Simulation summary

formula	case	method	remark	preferred charge state for a Fermi level at the Si valence-band edge [e]	q at EF = E_CBM of Si [e]
an O vacancy near the interface of Hf0.5Zr0.5O2/SiO2 on Si(001)	0.1 Å into the amorphous SiO2 from interface 2, the first interface of SiO2 with Hf0.5Zr0.5O2	hybrid DFT (HSE06)	one site in one model; shallow levels aren't counted	2	0.00
B replacing Si near the interface of SiO₂ on Si(001)	0.6 Å deep in Si, measured from interface 1	HISS	one site in one model; shallow levels aren't counted	0.00	-1